Calculated properties

HISS run on O vacancy with added 2 H near the interface of amorphous Al2O3 on β-Ga2O3(-201), 1.1 Å into the β-Ga2O3 from interface 1 (remark: one site in one model; the passivant doesn't stay bonded at the defect; includes a wider rearrangement of the stack; the same calculation in HSE06 missed its lab check) finished: thermodynamic transition level ε(+4/+2) relative to the β-Ga2O3 VBM = 3.25 eV